First-principles data

We ran r2SCAN meta-GGA on an O atom (bonded to 1 In and 2 Ga; 2.84 Å from the defect) at an O vacancy (charge 0; the missing O was bonded to 2 In and 1 Ga; nearest metals In at 1.4 Å, Ga at 1.7 Å, In at 2.2 Å, Ga at 3.7 Å and Ga at 3.7 Å) in amorphous InGaZnO4 (remark: such values missed their lab check; a learned potential made the glass) and found that its oxygen-17 quadrupolar coupling C_Q is 6.96 MHz and its quadrupole asymmetry parameter η is 0.03.